We ran AM05 on Li2TaNbO6 in No. 38 and found that its calculated smallest direct gap is 3.357 eV.
We ran RPBE on B2 ZrRu (pressurized to 10 GPa) and found that its DOS within ~0.2 eV of EF is 0.297 states/eV per atom and its mean Fermi velocity ⟨vF⟩ is 6.330 10⁵ m/s.
When unstrained SiC (6H, P63mc) is measured, the hole mass is 1 m_e (single overall value). We ran mBJ on 6H-carborundum in No. 186 ((0001) biaxial strain, ε = -0.8%) and found that its hole conductivity effective mass (directional harmonic mean) is 0.694 m_e.
We ran rSCAN on a two-dimensional crystal of NbWMo2S5Se3 (ε_biax = +2% in plane) and found that its calculated bandgap is 0.00 eV.